## CuPt-ordered In2PAs (space group R3m), +0.5% uniaxial strain along [0001]
GFN1-xTB (tight binding) results
lowest zone-center optical phonon frequency (negative if imaginary): 29.49 cm-1

## orthorhombic GeSnO₄ (space group Cmmm, orthorhombic)
DFT-PBEsol results
lowest zone-center optical phonon frequency (negative if imaginary): 116.2 cm-1

## V2W2CN3 (space group Pmm2)
MACE-MPA-0 (machine-learned potential) results
lowest zone-center optical phonon frequency (negative if imaginary): 99.67 cm-1

## cubic Li₇NaO₄ (space group P-43m, cubic)
DFT-PBE results
lowest zone-center optical phonon frequency (negative if imaginary): 127.6 cm-1
ε_∞ (isotropic average): 2.946
long-wavelength index of refraction (isotropic average): 1.716
n_e − n_o: 0.000

## sphalerite (ZnS), -3.6% biaxial strain in the (001) plane, other dimensions held
DFT-PBE results
lowest zone-center optical phonon frequency (negative if imaginary): 297.1 cm-1

## In2GaBi3 (space group Imm2)
DFT-PBEsol results
lowest zone-center optical phonon frequency (negative if imaginary): 25.17 cm-1

## tetragonal ZrGeO₄ (space group P4/mmm, tetragonal)
MACE-MPA-0 (machine-learned potential) results
lowest zone-center optical phonon frequency (negative if imaginary): -306.8 cm-1

## rhombohedral Al₂O₃ (space group R-3, rhombohedral)
PBE+D3(BJ) results
lowest zone-center optical phonon frequency (negative if imaginary): 271.5 cm-1
ε_∞ (isotropic average): 3.150
long-wavelength index of refraction (isotropic average): 1.775
n_e − n_o: -0.042
experimental value: Al2O3 (phase not stated): refractive index 1.768 (wavelength and polarisation not clearly stated); Al2O3 (sapphire, R-3c): electronic permittivity 3.071 (single crystal, extrapolated from visible refractive index, refractive index dispersion), size of the birefringence 0.008 (single crystal, at 1053 nm)

## cubic Pb₂SrBaO₆ (space group Fm-3m, cubic)
DFT-PBEsol results
lowest zone-center optical phonon frequency (negative if imaginary): -189.9 cm-1

## Zn2SSe (space group P-4m2), +0.5% biaxial strain in the (001) plane
Stillinger-Weber (force field) results
lowest zone-center optical phonon frequency (negative if imaginary): 138.6 cm-1

## Ga3PAs2 (space group Imm2), -2.25% uniaxial strain along [001]
PET-OMAD-S (machine-learned potential) results
lowest zone-center optical phonon frequency (negative if imaginary): 70.36 cm-1

## GaAl2B2As5 (space group Imm2), -3% uniaxial strain along [100], other dimensions held
MACE-MPA-0+D3(BJ) (machine-learned potential) results
lowest zone-center optical phonon frequency (negative if imaginary): 60.93 cm-1

## tetragonal Cu₂Co (space group I4/mmm, tetragonal)
PET-OMat-S (machine-learned potential) results
lowest zone-center optical phonon frequency (negative if imaginary): 146.1 cm-1

## WMoS4 (space group P-6m2), at 6 GPa
PBE+D3(BJ) results
lowest zone-center optical phonon frequency (negative if imaginary): 49.55 cm-1
ε_∞ (isotropic average): 13.44
long-wavelength index of refraction (isotropic average): 3.667

## CuAu-I ordered GaInAs₂ (space group P-4m2, tetragonal)
revPBE+D3(BJ) results
lowest zone-center optical phonon frequency (negative if imaginary): 50.93 cm-1

## orthorhombic HfZrSiGe (space group Pmmm, orthorhombic)
PET-OMat-S (machine-learned potential) results
lowest zone-center optical phonon frequency (negative if imaginary): 86.22 cm-1

## tetragonal CuNiCo (space group I4mm, tetragonal)
EAM (force field) results
lowest zone-center optical phonon frequency (negative if imaginary): 165.9 cm-1

## rhombohedral B₆N₅As (space group R32, rhombohedral)
rVV10 results
lowest zone-center optical phonon frequency (negative if imaginary): -199.7 cm-1

## WS2, sheet, +1.5% biaxial strain in its plane
Stillinger-Weber (force field) results
lowest zone-center optical phonon frequency (negative if imaginary): 276.2 cm-1

## PbSnC2 (space group P3m1)
DFT-r2SCAN results
lowest zone-center optical phonon frequency (negative if imaginary): 54.34 cm-1

## monoclinic NbScSr₄S₈ (space group C2/m, monoclinic)
MACE-MPA-0 (machine-learned potential) results
lowest zone-center optical phonon frequency (negative if imaginary): -92.03 cm-1

## orthorhombic Li₂MgSiS₄ (space group Pmn2₁, orthorhombic)
DFT-PBE results
lowest zone-center optical phonon frequency (negative if imaginary): 83.32 cm-1

## Pb2ZrTiO6 (space group Pmm2), +0.5% biaxial strain in the (001) plane
MACE-MPA-0 (machine-learned potential) results
lowest zone-center optical phonon frequency (negative if imaginary): 36.96 cm-1

## B2 RbBr, +2.25% uniaxial strain along [110], other dimensions held
DFT-PBEsol results
lowest zone-center optical phonon frequency (negative if imaginary): 64.47 cm-1

## orthorhombic CsAsBr₄ (space group Cmmm, orthorhombic)
DFT (LDA) results
lowest zone-center optical phonon frequency (negative if imaginary): -36.63 cm-1

## Tl5AgSe3 (space group P-62m)
PET-OMat-S (machine-learned potential) results
lowest zone-center optical phonon frequency (negative if imaginary): -45.86 cm-1

## tetragonal Sc₄LuN₅ (space group I4/m, tetragonal)
PET-OMat-S (machine-learned potential) results
lowest zone-center optical phonon frequency (negative if imaginary): 181.4 cm-1

## rhombohedral GaP (space group R-3m, rhombohedral), +2% biaxial strain in the (11-20) plane, other dimensions held
r2SCAN+D4 results
lowest zone-center optical phonon frequency (negative if imaginary): 79.96 cm-1
ε_∞ (isotropic average): 11.21
long-wavelength index of refraction (isotropic average): 3.349
experimental value: unstrained GaP (F-43m): electronic permittivity 9.08; unstrained GaP (zincblende, F-43m): refractive index 3.452 (about 540-590 nm where possible)

## CdZnSe2 (space group P-4m2)
r2SCAN+D3(BJ)-ATM results
lowest zone-center optical phonon frequency (negative if imaginary): 53.10 cm-1

## orthorhombic Zn₂Mg₃Se₅ (space group Immm, orthorhombic)
PBE+D3(BJ) results
lowest zone-center optical phonon frequency (negative if imaginary): -35.02 cm-1

## hexagonal CdTe
PET-OMat-S (machine-learned potential) results
lowest zone-center optical phonon frequency (negative if imaginary): 28.00 cm-1

## tetragonal Pb₂ZrHfBa₄O₁₂ (space group P4/mmm, tetragonal)
SevenNet-0 (machine-learned potential) results
lowest zone-center optical phonon frequency (negative if imaginary): -115.1 cm-1